Crystal  Case  Functional  Remark  Result
F⁻-induced Si–Si bond scission in the silicon model cluster SiH2(OH)–SiF3 in water  3 further explicit waters, etchant at 1 mol/L, associative path  DLPNO-CCSD(T)/CBS//B3LYP-D4 plus ωB97M-V/SMD solvation  this method missed its lab check  Gibbs energy of the fourth transition state relative to the separated reactants (Si-O forms and H transfer, 25 °C) 18.7 kJ/mol; G(product complex) − G(separated reactants) at 25 °C -75.3 kJ mol⁻¹
Si–O bond cleavage in SiF3-OSiH3 (a cluster model of SiO2) by OH⁻ in aqueous solution  3 further explicit waters, etchant at 1 mol/L, associative path  ωB97M-V/SMD//B3LYP-D4  this method missed its lab check  ΔG(TS4) vs. separated reactants (Si–O cleavage, 25 °C) -31.5 kJ mol⁻¹; G(product complex) − G(separated reactants) at 25 °C -68.2 kJ mol⁻¹
the aqueous cleavage of the Ge-O bond of Ge(OH)2F-OGe(OH)3 (a cluster model of GeO2) by HF2⁻  3 further explicit waters, etchant at 1 mol/L, associative path  ωB97M-V/SMD//B3LYP-D4  this method missed its lab check  ΔG(TS4) vs. separated reactants (Ge–O cleavage, 25 °C) -9.6 kJ mol⁻¹; G(product complex) − G(separated reactants) at 25 °C -32.3 kJ mol⁻¹
aqueous cleavage of the Si-N bond of SiF3-NHSiH3 (a cluster model of silicon nitride) by water (helped by NH4⁺)  3 further explicit waters, etchant at 1 mol/L, associative path  ωB97M-V/SMD//B3LYP-D4  this method missed its lab check; no saddle was found, so a constrained structure stands in for it  ΔG(TS4) vs. separated reactants (Si–N cleavage, 25 °C) 4.5 kJ mol⁻¹